DFT-r2SCAN run on CaPdAgSi2 in I-4m2 finished: lattice constant a = 4.244 Å, lattice constant c = 10.08 Å, density = 5.683 g/cm³, mean distance to the nearest neighbour = 2.580 Å
WC run on MgGeZnSe3 in P3m1, external pressure of 1.5 GPa finished: volume = 19.8 Å³/atom
DFT-r2SCAN run on Ba5Sb2OTe in P4/mmm finished: mean electron effective mass = 0.27 m_e
DFT-HSE06 run on GeAsS3 in C2/m (remark: doubtful) finished: extinction coefficient at 589 nm = 0.000
DFT-PBEsol run on Nb3MoRu2 in P4/mmm, uniaxial strain ε = -0.75% along [001] (remark: doubtful: the k-mesh, or the interpolation on it, may be too coarse) finished: density of states within about 0.2 eV of the Fermi level = 0.775 states/eV per atom
DFT-HSE06 run on Ga2P2SnO8 in P-3 finished: calculated smallest direct gap = 4.684 eV
MGGAC run on SrPdNiGa5 in Imm2 finished: density of states within about 0.2 eV of the Fermi level = 0.272 states/eV per atom
DFT-PBEsol run on GaCoF6 in R-3, at the lattice parameters of CrCoF6 finished: largest spin moment on one atom = 3.088 μB
DFT-PBEsol run on LaTaO4 in Cmc21, +3% uniaxial strain along [100], other dimensions held finished: energy relative to the unstrained cell = 13.93 meV/atom, uniaxial stress, positive in tension = 10.91 GPa
PBE0 run on MgZrF6 in P4/mmm finished: volume = 16.8 Å³/atom
AM05 run on NbRu4Al3 in P4/mmm finished: density of states within about 0.2 eV of the Fermi level = 0.551 states/eV per atom
DFT-PBEsol run on Cu2ZnSiSSe3 in Cm finished: formation energy = -0.43 eV/atom